Compound, Symmetry, Case, Functional, Remark, Result
(100) surface of δ-ZnCl2, -, "reaction Zn* + 2 Cl* + PMe3(g) → Zn vacancy + ZnCl2(PMe3)(g) at a top Zn atom (originally bonded to 4 Cl), in-plane supercell area: 1.82 nm2", r2SCAN+rVV10, not checked against measurements, overall ΔE per removed atom 1.41 eV
monoclinic zirconium(IV) oxide, P2_1/c, "nitrogen substituting for oxygen next to an oxygen-site vacancy, charge 0, spin 1/2, on the O site with 4 Zr at a mean 2.21 Å and the O site with 3 Zr at a mean 2.09 Å, about C1 symmetry, nucleus: Zr with 5 O at 2.06 to 2.29 Å and 1 N at 2.09 Å, 3.48 Å from the atom with the most spin", PBEsol on HSE06 geometries, -, spin density integrated over the atom's Voronoi cell 0.182 electrons
gas-phase reaction Al(CH3CH(CH2)CH3)2(CH3) → Al(CH3CH(CH2)CH3)(CH3) + CH3CH(CH2)CH3, -, -, optB88-vdW//PBE0-D3(BJ), not checked against measurements, 298 K enthalpy of reaction 307.2 kJ/mol
complexation reaction [B(OH)3] + C3H4O4 → [B(C3H3O4)(OH)2(H2O)] in water, -, "ligand, in any protonation state: malonate", ωB97M-V/SMD//B3LYP-D4 with no outer waters, "not checked against measurements, and ωB97M-V/SMD's mean absolute error on binding constants is 8.1 log units", log10 equilibrium constant (25 °C) -8.6; standard reaction Gibbs energy at 25 °C 49.2 kJ/mol
clean W(110) surface, -, "surface W atom (bonded to 10 W, and to 2 O of the adsorbate; 0.1 Å above the adsorbate-free surface's top heavy atom) beside reacted RuO4 (split into Ru (on W) and 4 × O (on W)), surface concentration Γ = 0.88 nm⁻²", RPBE ΔSCF on r2SCAN+rVV10 geometries, "its lab check passed, but had no case like this; other products may be lower", Fermi-referenced W 4f7/2 XPS binding energy calibrated to a single measured peak 31.60 eV; binding energy offset of the tungsten 4f7/2 photoemission peak from the substrate's own peak 0.21 eV
bare α-Al2O3(0001), -, "surface Al atom (bonded to 3 O, and to O of the adsorbate; 0.3 Å above the adsorbate-free surface's top heavy atom) beside intact adsorbed EtOH, coverage 0.73 per nm²", PBEsol ΔSCF on r2SCAN+rVV10 geometries, -, binding energy offset of the aluminum 2p3/2 photoemission peak from the substrate's own peak 0.03 eV
D022 niobium trialuminide, -, "(101) surface orientation, [010] transport direction, no grain boundaries, purely diffuse surface scattering, D0_22-ordered tetragonal phase", r2SCAN + a Boltzmann size-effect model, not checked against measurements; its bulk resistivity comes from a calculation that missed its lab check, "ρ_film (5 nm, 295 K) 105 micro-ohm cm; ρ_film (10 nm, 295 K) 69.6 micro-ohm cm; ρ_film (20 nm, 295 K) 48.8 micro-ohm cm"
"fluorinated wz-ZnO(10-10), 11.9 F nm⁻²", -, "reaction Zn* + 2 F* + 2 SiCl4(g) → Zn vacancy + ZnCl2(g) + 2 SiFCl3(g) at a top Zn atom (originally bonded to 4 F and 1 O), in-plane supercell area: 1.34 nm2", ωB97M-V//r2SCAN+rVV10, "r2SCAN+rVV10 missed its lab check on which materials etch; the surface is metastable, as it has a lower form", overall ΔE per removed atom 0.28 eV
initially bare a-InGaZnO4 with 12.0 HCl adsorbed per nm², -, "removal of one surface atom as ZnCl2(g), in-plane supercell area: 1.16 nm2", RPBE//r2SCAN+rVV10, "not checked against measurements; a rebuilt layer, which a real surface needn't reach; an upper bound; one patch of a glass that a learned potential made", "E_removal (easiest site found, any ligands from the surface) 0.61 eV"
"dimerized (100) face of Si0.5Ge0.5 (2×1 reconstruction, every dimer atom singly H-terminated)", -, "reaction SiH4 → SiH3* + H* (opening one of the surface's Si-Ge bonds), 1.22 nm² periodic slab model", HSE06-D3(BJ)//r2SCAN+rVV10, not checked against measurements; one random arrangement of the alloy, energy change of reaction from isolated reactants to adsorbed products -0.36 eV
fcc Rh(111) / Mo-terminated A15 Mo3Si(001) junction, -, "lower crystal first, 15:4 ratio of surface cells, max. strain 1.4%, 14° between close-packed directions of adjacent crystals", DFT (r2SCAN), an idealized interface, "σ_Bader(Rh, bottom) -6.4 e/nm²; net Bader charge per unit area of the upper Mo3Si 6.4 e/nm²"
gas-phase dissociative electron attachment e⁻ + Mo(CO)4(CNMe) → Mo(CO)4 + CNMe⁻ (as loosely held pieces), -, CNMe: methyl isocyanide, r2SCAN-D4//ωB97X-D3(BJ), not checked against measurements, "Eth (thermochemical, 0 K) 1.99 eV"
4H-SiC (space group P6₃mc) in which B replaces 6.25% of the Si atoms (3.0×10²¹ cm⁻³), -, "r2SCAN cell dimensions of the dopant-free crystal, periodic neutral dopants, h site 4-fold coordinated by C, local point group 3m, spin-orbit effects excluded", DFT (r2SCAN), "the same calculation in HSE06 missed its lab check; another form is close in energy, and other methods may prefer it", computed ΔEg on doping (host-like band edges) -0.079 eV
metallic silver, -, "V_Ag-mediated Zr_Ag diffusion, path: the lowest for long-range travel", RPBE, -, activation barrier for hopping 0.72 eV
quartz (silicon(IV) oxide), P3_221, "technetium substituting for silicon, charge +2, spin 1/2, about C2 symmetry, nucleus: O with 1 Si at 1.74 Å and 1 Tc at 1.74 Å, 1.74 Å from the atom with the most spin, mean of 2 alike", r2SCAN on HSE06 geometries, -, ¹⁷O quadrupole coupling constant -4.47 MHz; spin density integrated over the atom's Voronoi cell 0.099 electrons
single Cu adatom on a pseudomorphic Ni bilayer on Cu(100), -, -, transition-state theory on RPBE with PBEsol's prefactor, not checked against measurements; the added element's arrangement is assumed, hop frequency per pathway in the easiest direction at 25 °C 4400 s⁻¹; hop frequency per pathway in the easiest direction at 100 °C 270000 s⁻¹; hop frequency per pathway in the easiest direction at 250 °C 3e+07 s⁻¹; hop frequency per pathway in the easiest direction at 400 °C 4.1e+08 s⁻¹
reaction AlCpCl2* → AlCpCl* + Cl* on Al-terminated Al3Ti(110), -, -, optB88-vdW//rev-vdW-DF2, this method puts whole depositions too far uphill, "reaction energy relative to isolated adsorbed species, without coadsorbate interactions 0.20 eV"
surface step Si3H8* + Cl* → SiH3SiH2SiH2* + HCl* on the Ni/Si-terminated (111) face of NiSi, -, -, optB88-vdW//rev-vdW-DF2, not checked against measurements, "reaction energy relative to isolated adsorbed species, without coadsorbate interactions 0.78 eV"
the first intermediate in the aqueous cleavage of the Sn-O bond of Sn(OH)3-OSn(OH)3 (a cluster model of SnO2) by F⁻, -, "4 further explicit waters, etchant at 1 mol/L, a path on which the metal first binds the new group; at this point: with the bond whole and a new group other than water on the metal", B3LYP-D4/C-PCM, -, Sn–O_LG distance (LG: leaving group) 2.373 angstrom; Sn–F bond distance (new bond) 2.023 angstrom; bond angle between the newly attached and departing groups 179 °
In2O3 (Ia-3) at a substitutional La doping level of 1.9×10²¹/cm³ (6.25% of In positions), -, "r2SCAN cell dimensions of the dopant-free crystal, periodic neutral dopants on 6-coordinate sites with O ligands, local point group 2, spin-orbit effects excluded", LAK on r2SCAN geometries, "not checked against measurements; another form is close in energy, and other methods may prefer it", valence band edge shift due to doping (lowest split component) -0.142 eV; spectral weight w of the lowest-lying state split from the VB edge 20 %; ΔE on doping of the 2nd-lowest split VBM level -0.055 eV; spectral weight w of the second-lowest-lying state split from the VB edge 40 %; shift on doping of the third-lowest level into which the valence band edge splits 0.011 eV; spectral weight of the third-lowest level into which the valence band edge splits 32 %
the gas-phase silylation IrH(CO)4 + Si2H6 → Ir(SiH3)(CO)4 + SiH4, -, -, transition-state theory with Eckart tunneling on ωB97M-V//ωB97X-D3(BJ), not checked against measurements, log₁₀[k∞(100 °C)/(cm³ molec⁻¹ s⁻¹)] -47.4; log₁₀[k∞(200 °C)/(cm³ molec⁻¹ s⁻¹)] -40.3; log₁₀[k∞(300 °C)/(cm³ molec⁻¹ s⁻¹)] -35.6; log₁₀[k∞(400 °C)/(cm³ molec⁻¹ s⁻¹)] -32.3
C, Fd-3m, Co on C's site, r2SCAN with HSE06 band edges, such peaks were too low in GaN; this method missed its lab check on levels, emission maximum assuming radiative electron capture by a center of charge +1 2.84 eV
iron–niobium neutral-atom pair in isolation, -, "lowest-lying state found, measured from the free-atom dissociation limit", scalar-relativistic MP2, "not checked against measurements; less sure, as one determinant describes the pair poorly; far from CCSD(T), as second order isn't enough", pair potential V(r) at r = 1.3 Å 7.806 eV; pair potential V(r) at r = 1.5 Å -6.088 eV; pair potential V(r) at r = 1.6 Å -5.996 eV
the gas-phase dissociation SiCl2(OEt)⁻ → SiCl(OEt) + Cl⁻, -, -, ωB97M-V//ωB97X-D3(BJ), not checked against measurements, E_diss at 0 K 1.65 eV